Computed values

With r2SCAN+U, we obtain for MnTe₂O₅ (space group Pbcn) a magnetic moment per atom of 0.00 μ_B/atom.
Calculations on PtTe₁₅O₄₈ (space group R3̄) with r2SCANh yield a calculated band-gap energy of 0.80 eV.
Calculations on Th₆Pd₁₆Al₇ (space group Fm3̄m) with DFT (r2SCAN) yield a bulk elastic modulus of 134 GPa.
Calculations on SiB₆CP₆ (space group R3m) with r2SCAN+rVV10 yield a volume per atom of 11.4 Å³ per atom.
With DFT (r2SCAN), we obtain for BaRu₄Sb₁₂ (space group Im3̄) a bulk elastic modulus of 100 GPa.
With hybrid DFT (HSE06), we obtain for Sr₈SiTe₅Br₂ (space group I4/mmm) a calculated electronic band gap E_g with SOC included of 0.50 eV.
With DFT (r2SCAN), we obtain for LiMg₄RhF₁₂ (space group Cmm2) a bulk elastic modulus of 93 GPa.
With r2SCAN+rVV10, we obtain for Zn2GeTe4 (space group I-42m) a shear modulus of 20 GPa and an E-modulus of 50 GPa.
With r2SCAN+rVV10, we obtain for Mg₃ZnSe₄ (space group P4̄3m) a density ρ of 3.75 g/cm3, a signed distance to the hull of all other phases (positive above) of 31 meV/atom and an atomization energy per atom of 3.52 eV/atom.
Calculations on Cu₂₁W₁₁Se₄S₄₀ (space group C2) with DFT (r2SCAN) yield a signed distance to the hull of all other phases (positive above) of 27 meV/atom and a DOS(E_F) of 0.17 per eV per atom.
Calculations on the (10-2) surface of LaCdB5O10 (space group P21/c) with DFT (r2SCAN) yield a surface energy σ of 0.86 J/m^2.
Calculations on Au₂CrAl (space group I4/mmm) with DFT (r2SCAN) yield a formation enthalpy of -0.25 eV/atom.